DFT results

Crystal, Case, Functional, Remark, Lattice constant a [Å], Lattice constant c [Å]
"layered hexagonal phase of ZnO with a calcium cation fraction of 8.33%, constrained to stay flat", "epitaxially strained to the (0001) plane of the wurtzite phase at +2% biaxial strain, single Zn44Ca4O48 SQS", DFT (LDA), not checked against measurements, 3.295, 4.666